Computed values

## (0001)-oriented α-Al2O3 with its surface hydroxylated to 15.3 bridging OH per nm², Al atom (in AlHO; bonded to O, and to 3 O of the surface) of the adsorbed product of the step (O)2AlCl* + H2O → (O)2Al(OH)* + HCl (earlier: AlCl3 monomer binds at O-H and loses Cl as HCl, then the grafted group loses Cl as HCl to another O-H), coverage 0.73 per nm²
r2SCAN on r2SCAN+rVV10 geometries results
remark: the product may have lower forms
atoms-in-molecules (AIM) charge on Al in the ground state: 2.48 e
Al Bader charge (core-hole state, incl. hole charge): 2.98 e
ΔN_Bader of the adsorbate (core-hole state minus ground state, overestimates charge transfer): 0.37